First-principles data

We ran r2SCAN+rVV10 on the short-circuited Fe/BaTiO3/Fe heterostructure (tetragonal P4mm film, all layers (001)-oriented) (16 cation planes thick, ending in TiO2 below and BaO above, bcc Fe strained to fit the film, abrupt single-domain model, polarized away from the top interface, reached by spontaneous reversal from the opposite polarity, planes counted from the interface that the polarization points away from) (remark: not checked against measurements) and found that its mean cation Bader charge in cation plane 13 is 1.56 e, its mean cation Bader charge in cation plane 14 is 2.28 e, its mean cation Bader charge in cation plane 15 is 1.57 e and its mean cation Bader charge in cation plane 16 is 1.94 e.